Calculated properties

Ti$_{6}$MoFe [I4/mmm] by r²SCAN → length of lattice vector a 4.357 Å, c-axis lattice parameter 13.33 Å, density ρ 5.762 g/cc, mean nearest-neighbour (NN) spacing 2.683 Å, min. Mo–1NN distance 2.621 Å, maximum distance from Mo to its first-shell neighbors 2.621 Å
MgWSe$_{4}$ [P2/c] by GGA-PBEsol → length of lattice vector a 5.827 Å, unit-cell parameter b 7.592 Å, c-axis lattice parameter 6.264 Å, density ρ 6.280 g/cc, mean nearest-neighbour (NN) spacing 2.456 Å, β (conventional cell) 90.30 deg
MgTiAu4 [Cmmm] by r²SCAN → length of lattice vector a 4.841 Å, unit-cell parameter b 8.676 Å, c-axis lattice parameter 4.864 Å, density ρ 13.98 g/cc, mean nearest-neighbour (NN) spacing 2.789 Å
Mo3Co3Cu [R3m], at 12 GPa by GGA-PBEsol → length of lattice vector a 2.598 Å, c-axis lattice parameter 43.80 Å, density ρ 10.27 g/cc, mean nearest-neighbour (NN) spacing 2.504 Å, min. Mo–1NN distance 2.507 Å, maximum distance from Mo to its first-shell neighbors 2.891 Å